First-principles data

At the DFT (PBEsol) level, the (010) surface of Mg2Cu (Fddd) (4.5 Å film) shows a work function of 3.63 eV.

According to PBEsol+SOC, FeRh₂Pt(100) surface (I-4m2) (t_film = 3.8 Å) has a work function of 5.07 eV.

According to DFT (PBEsol), LaNiAu₂(010) surface (Cmcm) (t_film = 14.6 Å) has a work function of 2.73 eV.

According to HSEsol, Rh₄NiIn₅(110) surface (P4/mmm) (t_film = 8.8 Å) has a work function of 4.58 eV.

According to r²SCAN+SOC, AgAl₃(110) surface (P4/nmm) (t_film = 6.1 Å) has a work function of 4.49 eV.

At the DFT (r2SCAN) level, a free-standing 2D crystal of Ta₂BSe₂ (R-3m) (3-layer) shows a work function of 5.31 eV.

At the DFT (r2SCAN) level, TaRuRhGe(100) surface (I-4m2) (t_film = 8.0 Å) shows a work function of 4.59 eV.

At the DFT (r2SCAN) level, NiAgCu₅(100) surface (I4mm) (t_film = 6.6 Å) (remark: doubtful) shows a work function of 4.32 eV.

At the hybrid DFT (HSE06) level, a (11-20) film of BaAuSn (about 12 Å thick, with Ge for the outermost Sn) shows a work function of 3.34 eV.

According to DFT (PBEsol), D019 Ti₃Al(10-10) surface (t_film = 9.9 Å) has a work function of 3.49 eV.

According to DFT (r2SCAN), LaNi₂Zn₅(010) surface (Immm) (t_film = 10.8 Å) has a work function of 3.84 eV.

At the DFT (r2SCAN) level, NbFeGe(010) surface (Pnma) (t_film = 9.5 Å) shows a work function of 4.42 eV.

At the r²SCAN+SOC level, PdAgSn₄(101) surface (P4/mmm) (t_film = 7.6 Å) shows a work function of 4.30 eV.

According to hybrid DFT (HSE06), a (100) film of Au2Ag3 (about 10 Å thick) has a work function of 4.64 eV.

At the DFT (r2SCAN) level, the (11-20) surface of Ru2CoNi (R-3m) (6.5 Å film) (remark: doubtful) shows a work function of 4.45 eV.

According to DFT (r2SCAN), the (11-20) surface of SrCa3Cu4 (P3m1) (4.2 Å film) has a work function of 2.97 eV.